GGA-PBEsol gives a single In adatom on Mg(0001) (remark: the same calculation in r2SCAN+rVV10 missed its lab check on barriers) a surface migration energy by the hopping mechanism, easiest direction of 0.006 eV.